Simulation summary

[r²SCAN] Sm2BeGa2O7 in P-42_1m (remark: 4f moments left out): net magnetic moment μ = 0.00 μ_B/atom